Computed values

MgTi2B6 in P6/mmm; PET-OMat-S (machine-learned potential); elastic modulus C44: 191.0 GPa; isotropic Poisson ratio (VRH): 0.129; isotropic aggregate VP: 11.45 km/s; isotropic aggregate VS: 7.475 km/s; θD from elastic constants: 1179 K
BiCd2O6Sc in R3; SevenNet-0 (machine-learned potential); elastic modulus C44: 55.15 GPa; isotropic Poisson ratio (VRH): 0.325; isotropic aggregate VP: 5.345 km/s; isotropic aggregate VS: 2.722 km/s; θD from elastic constants: 381.4 K
AgPt8 in I4/mmm; SevenNet-l3i5 (machine-learned potential); elastic modulus C44: 71.75 GPa; isotropic Poisson ratio (VRH): 0.384; isotropic aggregate VP: 3.712 km/s; isotropic aggregate VS: 1.612 km/s; θD from elastic constants: 215.3 K
STe6Zn7 in I-4m2; PET-OMat-S (machine-learned potential); elastic modulus C44: 29.27 GPa; isotropic Poisson ratio (VRH): 0.291; isotropic aggregate VP: 3.729 km/s; isotropic aggregate VS: 2.026 km/s; θD from elastic constants: 221.3 K
CaAt2 in P-3m1; PET-MAD-S 1.6+D3(BJ) (machine-learned potential); elastic modulus C44: 7.99 GPa; isotropic Poisson ratio (VRH): 0.269
ordered Sn0.5Si6.5Pb in P-42m, constrained to the SnGe2Si13 lattice; r2SCAN; elastic modulus C44: 63.51 GPa; isotropic Poisson ratio (VRH): 0.294; isotropic aggregate VP: 6.373 km/s; isotropic aggregate VS: 3.443 km/s; θD from elastic constants: 413.5 K
CuGaMgPt in F-43m; HSE06; elastic modulus C44: 72.99 GPa; isotropic Poisson ratio (VRH): 0.373
Ag2Ta5W in P-4m2; EAM (force field); elastic modulus C44: 41.77 GPa; isotropic Poisson ratio (VRH): 0.353; isotropic aggregate VP: 4.357 km/s; isotropic aggregate VS: 2.076 km/s; θD from elastic constants: 264.1 K
Hf4In3W in P4/mmm; MACE-MPA-0 (machine-learned potential); elastic modulus C44: 72.81 GPa; isotropic Poisson ratio (VRH): 0.327; isotropic aggregate VP: 3.696 km/s; isotropic aggregate VS: 1.874 km/s; θD from elastic constants: 226.3 K
CaSiF6 in R-3; PET-MAD-S 1.6 (machine-learned potential); elastic modulus C44: 35.53 GPa; isotropic Poisson ratio (VRH): 0.011; isotropic aggregate VP: 3.754 km/s; isotropic aggregate VS: 2.641 km/s; θD from elastic constants: 359.6 K
N7Ti5WZr in R3m; SevenNet-l3i5 (machine-learned potential); elastic modulus C44: 86.19 GPa; isotropic Poisson ratio (VRH): 0.357; isotropic aggregate VP: 7.269 km/s; isotropic aggregate VS: 3.431 km/s; θD from elastic constants: 532.2 K
AuCuF6 in R-3; SevenNet-l3i5 (machine-learned potential); elastic modulus C44: 17.23 GPa; isotropic Poisson ratio (VRH): 0.278; isotropic aggregate VP: 2.674 km/s; isotropic aggregate VS: 1.483 km/s; θD from elastic constants: 205.2 K
Hg2STe2Zn in I-4m2; Stillinger-Weber (force field); elastic modulus C44: 21.36 GPa; isotropic Poisson ratio (VRH): 0.348; isotropic aggregate VP: 3.197 km/s; isotropic aggregate VS: 1.545 km/s; θD from elastic constants: 168.6 K
HfZrSbP in P-6m2, on the lattice of HfZrAsP; PET-MAD-S 1.6 (machine-learned potential); elastic modulus C44: 165.3 GPa; isotropic Poisson ratio (VRH): 0.272; isotropic aggregate VP: 5.521 km/s; isotropic aggregate VS: 3.091 km/s; θD from elastic constants: 383.6 K
SnZr2 in P63/mmc, constrained to the Ti2Sn lattice; r2SCAN; elastic modulus C44: 80.95 GPa; isotropic Poisson ratio (VRH): 0.310; isotropic aggregate VP: 6.325 km/s; isotropic aggregate VS: 3.321 km/s; θD from elastic constants: 420.8 K
C4MgN8Sn3 in R-3m; PET-MAD-S 1.6 (machine-learned potential); elastic modulus C44: 16.84 GPa; isotropic Poisson ratio (VRH): 0.340; isotropic aggregate VP: 5.034 km/s; isotropic aggregate VS: 2.479 km/s; θD from elastic constants: 337.3 K
AlHf2N in R3m; PET-OMAD-S (machine-learned potential); elastic modulus C44: 92.19 GPa; isotropic Poisson ratio (VRH): 0.255; isotropic aggregate VP: 4.967 km/s; isotropic aggregate VS: 2.849 km/s; θD from elastic constants: 377.9 K
Al2Co4FeW in R-3m; MACE-MPA-0 (machine-learned potential); elastic modulus C44: 56.83 GPa; isotropic Poisson ratio (VRH): 0.380; isotropic aggregate VP: 5.952 km/s; isotropic aggregate VS: 2.623 km/s; θD from elastic constants: 383.8 K
CuPPt5 in P4/mmm, constrained to the Pt5AgP lattice; PET-OMat-S (machine-learned potential); elastic modulus C44: 40.55 GPa; isotropic Poisson ratio (VRH): 0.368; isotropic aggregate VP: 3.792 km/s; isotropic aggregate VS: 1.735 km/s; θD from elastic constants: 231.8 K
MoSn4 in I-42m; PET-OMat-S (machine-learned potential); elastic modulus C44: 39.04 GPa; maximum zone-centre vibrational frequency of the computational cell: 224.8 1/cm; isotropic Poisson ratio (VRH): 0.317; isotropic aggregate VP: 3.936 km/s; isotropic aggregate VS: 2.036 km/s; θD from elastic constants: 233.2 K
Au5Ca in P6/mmm; PBEsol; elastic modulus C44: 26.51 GPa; isotropic Poisson ratio (VRH): 0.361; isotropic aggregate VP: 3.475 km/s; isotropic aggregate VS: 1.620 km/s; θD from elastic constants: 199.8 K
AgC2K in P42/mmc; PET-OMAD-S (machine-learned potential); elastic modulus C44: 0.86 GPa; isotropic Poisson ratio (VRH): 0.315
Co3Sb4Sr2 in P-4m2; PET-OMat-S (machine-learned potential); elastic modulus C44: 34.43 GPa; isotropic Poisson ratio (VRH): 0.262; isotropic aggregate VP: 4.018 km/s; isotropic aggregate VS: 2.282 km/s; θD from elastic constants: 264.3 K
ordered Hf0.5Ti0.5IrCoGa in P-4m2; PET-OMat-S (machine-learned potential); elastic modulus C44: 95.68 GPa; isotropic Poisson ratio (VRH): 0.372; isotropic aggregate VP: 4.571 km/s; isotropic aggregate VS: 2.064 km/s; θD from elastic constants: 284.9 K